When CaNaSb in No. 216 is calculated with r2SCAN, the hole effective mass (harmonic mean over directions) is 1.825 m_0 and the median photon energy hν for optical transitions is 3.957 eV. When CoLiSi₂O₆ in No. 146 is calculated with SOGGA (remark: doubtful), the hole effective mass (harmonic mean over directions) is 4.677 m_0.